Compound, Space group, Case, Theory, Remark, Ionization potential [eV]
AgGeTaO5, C2/c, "(110) facet, O termination above AgGe, from the bulk band edges", HSE06 hybrid DFT, -, 7.55
sulvanite-type Cu3VSe4, -, "(100) facet, a half-occupied layer of Cu termination above 2 Se, from the bulk band edges", HSE06 hybrid DFT, -, 4.87
Y4Zr3O12, P-1, "(21-3) facet, Y2ZrO6 termination above Zr, from the bulk band edges", r2SCAN meta-GGA, -, 5.83
Zn3Mn3O8, C2/m, "(11-1) facet, a half-occupied layer of Zn termination above 2 O, from the bulk band edges", HSE06 hybrid DFT, -, 5.69
La3NbO7, C2221, "(110) facet, O termination above O and 2 O, from the bulk band edges", HSE06 hybrid DFT, -, 7.11
CuIn3P2Te2, P-4m2, "(001) facet, a half-occupied layer of Cu termination above Te, from the bulk band edges", HSE06 hybrid DFT, -, 5.04
Dy2ZrS5, Pnma, "(110) facet, S termination above 2 S, from the bulk band edges", HSE06 hybrid DFT, 4f levels left out, 6.15
RbVO3, Pbcm, "(120) facet, 2 O termination above O, from the bulk band edges", HSE06 hybrid DFT, -, 8.30
α-Ba2ZrF8, -, "(011) facet, F termination above Ba, F, F and 2 F, from the bulk band edges", r2SCAN meta-GGA, -, 7.64
MgMnSe2, P-4m2, "(112) facet, MgMnSe2 termination above MgMnSe2, from the bulk band edges", HSE06 hybrid DFT, -, 6.70
C5H6N3NaO7, P21/m, "(101) facet, Na termination above H2N, from the bulk band edges", HSE06 hybrid DFT, -, 7.13
TeSeO4, Cc, "(100) facet, O termination above TeSeO2, from the bulk band edges", HSE06 hybrid DFT, -, 7.72
wolframite-type FeNbO4, -, "(010) facet, 2 O termination above Fe, from the bulk band edges", r2SCAN+U, -, 7.19
Tl4Si5O12, C2/c, "(11-1) facet, Tl (out of TlSi) termination above O, O, 2 O, Si (out of TlSi) and Tl, from the bulk band edges", r2SCAN meta-GGA, -, 5.88
LiMnPO4, Cmcm, "(010) facet, a half-occupied layer of O termination above Li, from the bulk band edges", r2SCAN+U, -, 7.13
Cu2ZrF8, I222, "(011) facet, F termination above CuF, from the bulk band edges", r2SCAN meta-GGA, -, 9.60